Computed values

| Crystal | System | Method | Result |
|---|---|---|---|
| an isolated pair of neutral F and Ar atoms | lowest electronic state found, positive if the Ar end is positive | scalar-relativistic r²SCAN | dipole moment (0.35 Å apart) 2.30 D; dipole moment (0.4 Å apart) 0.17 D; dipole moment (0.45 Å apart) -1.86 D; dipole moment (0.5 Å apart) 0.57 D; dipole moment (0.6 Å apart) 0.15 D; dipole moment (0.7 Å apart) -0.72 D |
| an isolated pair of neutral O and F atoms | lowest electronic state found, positive if the F end is positive | scalar-relativistic r²SCAN | dipole moment (0.3 Å apart) -0.36 D; dipole moment (0.35 Å apart) -0.27 D; dipole moment (0.4 Å apart) 0.38 D; dipole moment (0.45 Å apart) 1.44 D; dipole moment (0.5 Å apart) 0.65 D; dipole moment (0.6 Å apart) -1.25 D |
| gaseous Ni(dmap)2 | name: bis(1-dimethylamino-2-propoxo)nickel | ωB97M-V without VV10//ωB97X-D3(BJ) | dipole moment 0.50 D |
| gaseous MoO(Me-amd)2 | name: bis(N,N'-dimethylacetamidinato)oxomolybdenum | ωB97M-V without VV10//ωB97X-D3(BJ) | dipole moment 6.85 D |
| gaseous AsCl2(SH) | - | PBE0-D3(BJ) | dipole moment 2.23 D; HOMO energy -7.91 eV; calculated HOMO-LUMO gap 6.14 eV; zero-point energy 31.7 kJ/mol; standard entropy at 298 K 354 J/(mol K); harmonic wavenumber of the strongest infrared band 379 cm-1 |
| isolated neutral Kr–Sb atom pair | lowest electronic state found, positive if the Sb end is positive | scalar-relativistic r²SCAN | dipole moment (0.3 Å apart) -3.11 D; dipole moment (0.35 Å apart) -2.32 D; dipole moment (0.4 Å apart) 2.87 D; dipole moment (0.45 Å apart) -0.28 D; dipole moment (0.5 Å apart) -2.06 D; dipole moment (0.6 Å apart) -1.71 D |
| gaseous Ir2(C14H18)(CO)4 (C14H18 has SMILES CC1=C(C)C2=C(C)C(C)=C(C)C2=C1C) | from the crystal with space group P21/c, 4 formula units per primitive cell | rev-vdW-DF2 | dipole moment 7.90 D; mean Ir-C bond length 2.220 Å; mean bridged Ir-Ir distance 2.971 Å |
| gaseous Ba(iPr-fmd)2 | iPr-fmd: N,N'-diisopropylformamidinato | PBE0-D3(BJ) | dipole moment 2.76 D; HOMO energy -5.34 eV; calculated HOMO-LUMO gap 4.55 eV; zero-point energy 1127.3 kJ/mol; standard entropy at 298 K 716 J/(mol K); harmonic wavenumber of the strongest infrared band 1625 cm-1 |
| an isolated pair of neutral Rh and Pd atoms | lowest electronic state found, positive if the Pd end is positive | scalar-relativistic r²SCAN | dipole moment (0.8 Å apart) -0.25 D; dipole moment (0.9 Å apart) -0.65 D; dipole moment (1 Å apart) -0.71 D; dipole moment (1.1 Å apart) -0.80 D; dipole moment (1.2 Å apart) -1.32 D; dipole moment (1.3 Å apart) -0.39 D |
| isolated neutral Ar–As atom pair | lowest electronic state found, positive if the As end is positive | scalar-relativistic r²SCAN | dipole moment (0.5 Å apart) -1.07 D; dipole moment (0.6 Å apart) -1.72 D; dipole moment (0.7 Å apart) -1.81 D; dipole moment (0.8 Å apart) -1.90 D; dipole moment (0.9 Å apart) -3.22 D; dipole moment (1 Å apart) -3.45 D |
| isolated neutral Mn–Y atom pair | lowest electronic state found, positive if the Y end is positive | scalar-relativistic r²SCAN | dipole moment (1.2 Å apart) 0.17 D; dipole moment (1.3 Å apart) 0.43 D; dipole moment (1.4 Å apart) 0.79 D; dipole moment (1.5 Å apart) 2.93 D; dipole moment (1.6 Å apart) 2.93 D; dipole moment (1.8 Å apart) 0.87 D |
| gaseous WCl5(SMe2) | name: pentachloro(dimethyl sulfide)tungsten | ωB97M-V without VV10//ωB97X-D3(BJ) | dipole moment 5.73 D |
| isolated neutral Ca–Cr atom pair | lowest electronic state found, positive if the Cr end is positive | scalar-relativistic r²SCAN | dipole moment (0.2 Å apart) -2.50 D; dipole moment (0.25 Å apart) -2.85 D; dipole moment (0.3 Å apart) -3.25 D; dipole moment (0.35 Å apart) -2.84 D; dipole moment (0.4 Å apart) -2.70 D; dipole moment (0.45 Å apart) -2.69 D |
| gaseous SiCl2(OEt) | name: dichloro(ethoxo)silicon | ωB97M-V without VV10//ωB97X-D3(BJ) | dipole moment 2.55 D |
| gaseous IrCl(PF3)2 | name: chlorobis(trifluorophosphine)iridium | ωB97M-V without VV10//ωB97X-D3(BJ) | dipole moment 1.98 D |
| isolated neutral Co–Hg atom pair | lowest electronic state found, positive if the Hg end is positive | scalar-relativistic r²SCAN | dipole moment (0.35 Å apart) -1.81 D; dipole moment (0.4 Å apart) -0.76 D; dipole moment (0.45 Å apart) 0.71 D; dipole moment (0.5 Å apart) 0.78 D; dipole moment (0.6 Å apart) 1.27 D; dipole moment (0.7 Å apart) 2.16 D |
| isolated neutral C–Mn atom pair | lowest electronic state found, positive if the Mn end is positive | scalar-relativistic r²SCAN | dipole moment (0.1 Å apart) -1.01 D; dipole moment (0.125 Å apart) -1.29 D; dipole moment (0.15 Å apart) -1.41 D; dipole moment (0.2 Å apart) -1.47 D; dipole moment (0.25 Å apart) -1.57 D; dipole moment (0.3 Å apart) -1.86 D |
| gaseous NiCl2(cod) | name: dichloro(1,5-cyclooctadiene)nickel | ωB97M-V without VV10//ωB97X-D3(BJ) | dipole moment 7.19 D |
| gaseous NiCp2 | - | PBE0-D3(BJ) | dipole moment 0.00 D; HOMO energy -5.26 eV; calculated HOMO-LUMO gap 4.28 eV; zero-point energy 439.7 kJ/mol; standard entropy at 298 K 398 J/(mol K) |
| gaseous VH(SiH3O)Cl3 | - | ωB97X-D3(BJ) | dipole moment 2.57 D |
| an isolated pair of neutral Ca and Sb atoms | lowest electronic state found, positive if the Sb end is positive | scalar-relativistic r²SCAN | dipole moment (2 Å apart) -5.79 D; dipole moment (2.2 Å apart) -7.63 D; dipole moment (2.4 Å apart) -6.58 D; dipole moment (2.6 Å apart) -7.14 D |
| gaseous ZnCl(NH2) | name: amidochlorozinc | ωB97M-V without VV10//ωB97X-D3(BJ) | dipole moment 2.26 D |
| isolated neutral P–Pb atom pair | lowest electronic state found, positive if the Pb end is positive | scalar-relativistic r²SCAN | dipole moment (1.3 Å apart) 0.61 D; dipole moment (1.4 Å apart) 0.67 D; dipole moment (1.5 Å apart) 0.84 D; dipole moment (1.6 Å apart) 1.05 D; dipole moment (1.8 Å apart) 1.55 D; dipole moment (2 Å apart) 2.08 D |
| gaseous BBr3(OH2) | - | PBE0-D3(BJ) | dipole moment 4.39 D; HOMO energy -7.67 eV; calculated HOMO-LUMO gap 6.51 eV; zero-point energy 83.8 kJ/mol; standard entropy at 298 K 381 J/(mol K); harmonic wavenumber of the strongest infrared band 823 cm-1 |
| gaseous InH3(OH2) | - | PBE0-D3(BJ) | dipole moment 3.38 D; HOMO energy -7.57 eV; calculated HOMO-LUMO gap 6.39 eV; zero-point energy 110.1 kJ/mol; standard entropy at 298 K 314 J/(mol K); harmonic wavenumber of the strongest infrared band 1764 cm-1 |
| gaseous HNiPr2 | name: diisopropylamine | ωB97M-V without VV10//ωB97X-D3(BJ) | dipole moment 0.89 D; mean static electronic polarizability 13.0 Å³ |
| gaseous BiBr | name: bismuth monobromide | ωB97M-V without VV10//ωB97X-D3(BJ) | dipole moment 2.76 D |
| gaseous Al(CH3)2F | - | PBE0-D3(BJ) | dipole moment 1.94 D; HOMO energy -7.94 eV; calculated HOMO-LUMO gap 7.37 eV; zero-point energy 192.1 kJ/mol; standard entropy at 298 K 341 J/(mol K) |
| isolated neutral He–Rh atom pair | lowest electronic state found, positive if the Rh end is positive | scalar-relativistic r²SCAN | dipole moment (1.3 Å apart) 1.19 D; dipole moment (1.4 Å apart) 0.96 D; dipole moment (1.5 Å apart) 0.72 D; dipole moment (1.6 Å apart) 0.41 D; dipole moment (1.8 Å apart) -0.09 D; dipole moment (2 Å apart) -1.56 D |
| gaseous Sn(PMe3)2Cl4 | from the crystal with space group P21/c, 2 formula units per primitive cell | rev-vdW-DF2 | dipole moment 0.82 D; lowest harmonic wavenumber 7 cm-1; mean Sn-Cl bond length 2.477 Å; mean Sn-P bond length 2.608 Å |
| gaseous Nb(SiH2Cl)(CH3)3Cl | - | ωB97X-D3(BJ) | dipole moment 0.36 D |
| gaseous GaH2(OEt) | name: ethoxodihydridogallium | ωB97M-V without VV10//ωB97X-D3(BJ) | dipole moment 1.12 D |